Sc₃AsTe₂ (R3̄m, #166)
functional: r²SCAN+rVV10, for its lowest face
surface energy: 0.91 J/m²
work function: 3.76 eV

NdPd2Sn2 (P4/nmm), (112) surface
functional: DFT-r2SCAN
work function: 4.06 eV